- P2₁3 CoSi (110)/P2/c InTaO₄ (110) interface: r2SCAN+rVV10 (remark: this method failed a lab check: work of separation) work per unit area to separate the interface into two free surfaces 1.46 J m-2
- Mg contact on GaN (0001̄): r2SCAN with HSE06 band edges (remark: this method failed its lab check) n-type barrier height 1.94 eV, p-type barrier height 1.22 eV; vs experimental value: Mg on GaN: Schottky barrier for electrons 0.77 eV (n-type, ion sputtered and annealed, XPS), Schottky barrier for holes 1.92 eV (ion sputtered and annealed surface, XPS)
- Zn0.875Cd0.125S0.125Se0.875/Al0.5625Ga0.4375As on GaAs(110): HSE06 + spin-orbit coupling (remark: this method failed a lab check: barrier for electrons) band offset CBM(second layer) − CBM(first layer) 0.430 eV
- a-Si₀.₆Zn₀.₄O₁.₆/monolayer WSe₂: dielectric-dependent PBE0 (remark: a learned potential made the glass; this method failed its lab check) calculated forbidden gap width of the dielectric 7.018 eV
- ErZn12 on α-Ga2O3(0001): r2SCAN meta-GGA specific interfacial energy 0.23 J m-2
- InAs/Mg₀.₆₂₅Cd₀.₃₇₅Se heterostructure, strained to GaAs₀.₁₈₇₅Sb₀.₈₁₂₅ (110): HSE06 + spin-orbit coupling band offset VBM(first layer) − VBM(second layer) 1.431 eV, calculated band gap E_g of the first layer 0.340 eV, calculated band gap E_g of the second layer 2.553 eV
- fluorite-type SrF₂ (111) covered by Ag (111): r2SCAN+rVV10 separation between the metal and substrate slabs 2.61 Å
- scheelite-type PbWO₄ (101) covered by K (110): r2SCAN+rVV10 (remark: this method failed its lab check) reversible work per unit area to separate the interface into two free surfaces 0.66 J m-2, work of adhesion (capped at twice the metal surface energy) 0.26 J m-2, wetting angle 0 °